Computed values

B4C in Cm, F substituting for C, at the 2a Wyckoff position with 4 B nearest neighbours, average distance 1.56 Å; DFT-HSE06 (remark: the host's gap may be too narrow); E(+1/-1) - E_VBM 1.74 eV; E_CBM - E(+1/-1) 2.05 eV
Sn_Mo in free-standing monolayer 2H-MoTe2; r2SCAN+rVV10 (remark: such values missed their lab check); E(+1/0) - E_VBM 0.11 eV; E_CBM - E(+1/0) 1.06 eV; (+1/0) charge transition level relative to the vacuum level -4.96 eV; E(0/-1) - E_VBM 0.64 eV; E_CBM - E(0/-1) 0.54 eV; (0/-1) charge transition level relative to the vacuum level -4.44 eV
Nb_Mo in free-standing monolayer 2H-MoS2; dielectric-dependent range-separated hybrid r2SCAN (remark: such values missed their lab check); E(+1/0) - E_VBM 0.13 eV; E_CBM - E(+1/0) 2.62 eV; (+1/0) charge transition level relative to the vacuum level -6.53 eV; E(0/-1) - E_VBM 0.96 eV; E_CBM - E(0/-1) 1.80 eV; (0/-1) charge transition level relative to the vacuum level -5.70 eV
Si, pair made of a substitutional S atom and a substitutional Sn atom, total magnetic moment 1 μB for q = +1 and 0 μB for q = 0; HISS (remark: this method missed its lab check); E(+1/0) - E_VBM 1.24 eV; E_CBM - E(+1/0) 0.18 eV
Al3YN4 in Cm, Fe substituting for Al, alloy with ordered site occupancy, 2a crystallographic site with 4 adjacent nitrogen atoms, 1.96 Å away on average; DD-RSH-CAM (remark: less sure for a partly filled d or f shell; this method missed its lab check); E(+2/0) - E_VBM 0.69 eV; E_CBM - E(+2/0) 3.58 eV; E(0/-1) - E_VBM 2.96 eV; E_CBM - E(0/-1) 1.31 eV
ZrO2 in P42/nmc, interstitial F; DD-RSH-CAM (remark: a lower state may be missing; this method missed its lab check); E(+3/+1) - E_VBM 2.25 eV; E_CBM - E(+3/+1) 4.41 eV; E(+1/-1) - E_VBM 2.81 eV; E_CBM - E(+1/-1) 3.85 eV
O on N's site beside a vacancy of N in free-standing monolayer h-BN; dielectric-dependent range-separated hybrid r2SCAN (remark: such values missed their lab check); E(+2/+1) - E_VBM 1.23 eV; (+2/+1) charge transition level relative to the vacuum level -6.62 eV; E(+1/0) - E_VBM 2.36 eV; (+1/0) charge transition level relative to the vacuum level -5.49 eV; E(0/-1) - E_VBM 5.63 eV; (0/-1) charge transition level relative to the vacuum level -2.22 eV
sinoite (Si2ON2), Ta substituting for Si; DD-RSH-CAM (remark: spin-orbit coupling matters here, and is left out; less sure for a partly filled d or f shell; a charge may not be stable; the host's gap may be too wide; this method missed its lab check); E(0/-1) - E_VBM 6.25 eV; E_CBM - E(0/-1) 1.86 eV; E(-1/-2) - E_VBM 6.45 eV; E_CBM - E(-1/-2) 1.66 eV
β-Si3N4 in P6_3/m, Si vacancy, total magnetic moment 1 μB for q = -3 and 0 μB for q = -4; HISS (remark: an unsure charge correction; this method missed its lab check); E(-3/-4) - E_VBM 3.88 eV; E_CBM - E(-3/-4) 2.75 eV
free-standing 2H-phase MoSe2 monolayer with one Se atom replaced by OH; DFT-HSE06 (remark: depends on the cell's size; such values missed their lab check); E(0/-1) - E_VBM 2.01 eV; E_CBM - E(0/-1) -0.03 eV; (0/-1) charge transition level relative to the vacuum level -3.71 eV
AlN, interstitial B atom; DFT-HSE06 (remark: a lower state may be missing; the host's gap may be too narrow; this method missed its lab check); E(+3/+2) - E_VBM 2.30 eV; E_CBM - E(+3/+2) 3.29 eV; E(+2/+1) - E_VBM 2.63 eV; E_CBM - E(+2/+1) 2.96 eV; E(+1/0) - E_VBM 3.98 eV; E_CBM - E(+1/0) 1.62 eV
zircon-type HfSiO4, La substituting for Hf, lowest-energy configuration for each charge state; DFT-HSE06 (remark: not checked against measurements); E(+1/0) - E_VBM 0.32 eV; pressure coefficient of ε(+1/0) − E_V -5 meV/GPa; d[E_C − ε(+1/0)]/dP 29 meV/GPa
monoclinic HfO2 in P2_1/c, Se substituting for O, 4e site, 3 Hf + 1 O neighbors, mean distance 2.19 Å; DFT-HSE06 (remark: a charge may not be stable; the host's gap may be too narrow); E(0/-2) - E_VBM 5.66 eV; E_CBM - E(0/-2) 0.02 eV
an adatom of F on free-standing monolayer SnO; DFT-HSE06 (remark: one charge is never the lowest in HSE06 (negative U); such values missed their lab check); E(+1/0) - E_VBM 1.98 eV; E_CBM - E(+1/0) 2.02 eV; (+1/0) charge transition level relative to the vacuum level -4.12 eV; E(0/-1) - E_VBM 1.14 eV; E_CBM - E(0/-1) 2.85 eV; (0/-1) charge transition level relative to the vacuum level -4.96 eV
4H-SiC in P63mc, Zn on C's site, on the 2b site with 4 Si neighbours at a mean 1.88 Å; G0W0@r2SCAN + r2SCAN relaxation energies (remark: a charge may not be stable; an unsure finite-size correction; the host's gap may be too narrow; not converged with the cell's size; not checked against measurements); E(+4/+3) - E_VBM 0.25 eV
W on the Se sublattice in 2D Janus WSSe (2H, free-standing monolayer); r2SCAN+rVV10 (remark: such values missed their lab check); E(0/-1) - E_VBM 1.69 eV; E_CBM - E(0/-1) 0.16 eV; (0/-1) charge transition level relative to the vacuum level -3.98 eV
C interstitial inside the layer of free-standing monolayer 1T-SnS2; DFT-HSE06 (remark: depends on the cell's size; the same atoms are lower as another defect; such values missed their lab check); E(+1/0) - E_VBM 1.72 eV; E_CBM - E(+1/0) 0.81 eV; (+1/0) charge transition level relative to the vacuum level -5.72 eV
O_i in a-In-Ga-Zn-O (In:Ga:Zn = 1:3:6), at the position where it settles into a peroxide moiety at charge 0, one O threefold coordinated by Zn at 1.92, 1.95 and 2.24 Å, the other twofold at 1.98 and 2.10 Å; DFT-HSE06 (remark: a learned potential made the glass; not checked against measurements, and a related check on crystals missed; one site in one model; includes a lasting rearrangement of the glass); E(0/-2) - E_VBM 1.77 eV
C_S in free-standing monolayer 1T-HfS2; dielectric-dependent range-separated hybrid r2SCAN (remark: the same atoms are lower as another defect; one charge is never the lowest in HSE06 (negative U); such values missed their lab check); E(0/-1) - E_VBM 1.63 eV; E_CBM - E(0/-1) 1.43 eV; (0/-1) charge transition level relative to the vacuum level -5.87 eV
interstitial vanadium inside the layer in free-standing monolayer 2H-WSe2; r2SCAN+rVV10 with spin–orbit coupling (remark: the same atoms are lower as another defect; such values missed their lab check); E(+1/0) - E_VBM 0.65 eV; E_CBM - E(+1/0) 0.77 eV; (+1/0) charge transition level relative to the vacuum level -4.44 eV; E(0/-1) - E_VBM 1.53 eV; E_CBM - E(0/-1) -0.11 eV; (0/-1) charge transition level relative to the vacuum level -3.56 eV
Bi on W's site in free-standing monolayer 2H-WS2; r2SCAN+rVV10 with spin–orbit coupling (remark: such values missed their lab check); E(-1/-2) - E_VBM 2.10 eV; E_CBM - E(-1/-2) -0.39 eV; (-1/-2) charge transition level relative to the vacuum level -3.62 eV
ordered Ga0.125Al0.875N in Cm, Cr substituting for Ga, ordered alloy; DFT-HSE06 (remark: less sure for a partly filled d or f shell; the host's gap may be too narrow; this method missed its lab check); E(+1/0) - E_VBM 2.45 eV; E_CBM - E(+1/0) 2.78 eV; E(0/-1) - E_VBM 3.53 eV; E_CBM - E(0/-1) 1.70 eV
α-Al2O3 in R-3c, Ir substituting for Al, total magnetic moment 3 μB for q = +3 and 2 μB for q = +2; HISS (remark: this method missed its lab check); E(+3/+2) - E_VBM 0.46 eV; E_CBM - E(+3/+2) 8.98 eV
cubic TiSrO3, interstitial Ru atom; DD-RSH-CAM (remark: a lower state may be missing; less sure for a partly filled d or f shell; this method missed its lab check); E(+4/+3) - E_VBM 1.04 eV; E_CBM - E(+4/+3) 3.23 eV; E(+1/0) - E_VBM 3.34 eV; E_CBM - E(+1/0) 0.92 eV